Calculations on the reaction MoO2Br2* → MoOBr2* + O* on Mo/Si-terminated tetragonal MoSi2(110) with rev-vdW-DF2 (remark: this method puts whole depositions too far uphill) yield a reaction energy with each species adsorbed separately of -0.35 eV.

Calculations on hydrogen transfer to the surface (SiH$_{2}$Cl$_{2}$* → SiHCl$_{2}$* + H*) on Si-terminated C54-TiSi$_{2}$(111) with an initial I adatom density of 5.9 nm⁻² (lateral cell area: 1.36 nm²) with RPBE//rev-vdW-DF2 (remark: not checked against measurements; the surface itself rearranges; the layer rearranges into a lower form than its reference; an adsorbed state may be short-lived; the layer has a lower arrangement that the search missed) yield a reaction energy with each species adsorbed separately of 1.20 eV.